Within r2SCAN+rVV10, 1T-MnTe2 (space group P-3m1) is found to have a formation energy of -0.41 eV/atom. In experiments on MnTe2 (Pa-3), the formation enthalpy is -125.6 kJ/mol, or -0.4339 eV/atom.
TlHF2 (space group P6_3/mmc) was studied in mBJ, where its theoretical Eg (direct) equals 6.361 eV.
Al4Co2RhRu (space group I4/mmm) (-0.75% (001) biaxial strain) was studied in hybrid DFT (HSE06), where its N(E) within ~0.2 eV of EF equals 0.157 states/eV per atom, its total energy per atom referenced to zero strain equals 1.887 meV per atom and its ⟨σ∥⟩ (tension positive) equals -3.440 GPa.
C18H16Cl2N4O2S2 (space group P-1) was studied in MGGAC (remark: doubtful), where its electron effective mass m* equals 2.94 m_e.
ZnCo2Lu3 (space group P4/mmm) (fixed Y3Co2Zn cell) was studied in DFT-PBEsol, where its K0 equals 65 GPa.
SnPbAl2Rb2 (space group P4mm) (sheared by +2.25% between the [110] and [001] axes) was studied in vdW-DF-C09 (remark: doubtful), where its N(E) within ~0.2 eV of EF equals 0.184 states/eV per atom.
Within r2SCAN+D3(BJ), Bi3SbSeTe5 (space group R3m) (+2% biaxial strain in the (0001) plane) is found to have a total energy per atom referenced to zero strain of 5.759 meV per atom and a ⟨σ∥⟩ (tension positive) of 1.358 GPa.
TaAs2 (space group C2/m) (+2% (001) biaxial strain) was studied in MS-B86bl, where its average volume per atom equals 18.4 Å³ per atom.
Mo3HfN2 (space group P4mm) was studied in hybrid DFT (HSE06), where its theoretical bandgap energy equals 0.00 eV.
Within DFT (LDA), TlY3 (space group Pm-3m) (-0.75% (111) biaxial strain) is found to have a N(E) within ~0.2 eV of EF of 1.469 states/eV per atom, an average band velocity magnitude at EF of 2.312 10⁵ m/s, a total energy per atom referenced to zero strain of 0.997 meV per atom and a ⟨σ∥⟩ (tension positive) of -0.874 GPa.
Within MACE-MPA-0 (machine-learned potential), AlRuBi2O6 (space group R-3) (+1.5% (0001) biaxial strain, out-of-plane dimension fixed) is found to have a total energy per atom referenced to zero strain of 5.271 meV per atom and a ⟨σ∥⟩ (tension positive) of 4.476 GPa.
Within r2SCAN+D3(BJ), ordered TiS1.2Te0.8 (space group P3m1) is found to have a N(E) within ~0.4 eV of EF of 0.455 states/eV per atom.
SnFeRuZr (space group F-43m) was studied in hybrid DFT (HSE06), where its theoretical Eg (direct) equals 1.305 eV.
GaSc3 (space group Pm-3m) was studied in TPSS (remark: doubtful: it includes the strain energy of another functional's geometry), where its formation energy equals -0.33 eV/atom.
Within DFT-PBEsol, TaRb3S4 (space group I-43m) is found to have an electron effective mass m* of 0.90 m_e.
Within PBE0, Cd2Zn2S2SeTe (space group C2) is found to have an optical absorption threshold at 10 per micron of 3.928 eV, a reflectivity R(λ = 589 nm) of 17.94 %, a refractive index at 589 nm of 2.470, an absorption index k at 589 nm of 0.000, a refractive index at 193 nm of 2.969 and an absorption index k at 193 nm of 1.625.
Within HSE06+BSE, C9H8BrNO (space group P-1) (at 8 GPa) is found to have an EB of the lowest-lying direct exciton of 1.402 eV.
Within PET-OMAD-S (machine-learned potential), PtSnSr2O6 (space group Fm-3m) is found to have a K0 of 162 GPa.
Within DFT (r2SCAN), TiCoNiAl (space group P4222) is found to have a unit-cell parameter a of 5.792 Å, a c-axis lattice parameter of 5.895 Å, a ρ of 6.465 g/cm^3 and an average distance from each atom to its closest neighbor of 2.485 Å.
InCu2TlCl6 (space group R-3) was studied in PET-OMat-S (machine-learned potential), where its C44 equals 4.31 GPa, its Poisson's ratio (Voigt–Reuss–Hill average) equals 0.370, its vL (polycrystal) equals 2.606 km/s, its transverse acoustic velocity vT in polycrystalline form equals 1.183 km/s and its Debye temperature from elastic constants equals 129.7 K.
Within DFT (LDA), PdRuMn6 (space group Pm-3) (remark: not the ground state) is found to have a magnetic moment of 1.72 Bohr magnetons per atom.
InPdAu2 (space group I4/mmm) was studied in DFT-PBEsol, where its C13 equals 129.6 GPa, its C33 equals 166.0 GPa, its C44 equals 25.43 GPa and its Poisson's ratio (Voigt–Reuss–Hill average) equals 0.417.
BiAu2BaSb (space group P2_1/m) was studied in PET-OMat-S (machine-learned potential), where its formation energy equals -0.59 eV/atom.
CsBiTe2 (space group R3m) was studied in hybrid DFT (HSE06), where its softest optical mode frequency at q = 0 (negative if unstable) equals 39.71 cm⁻¹.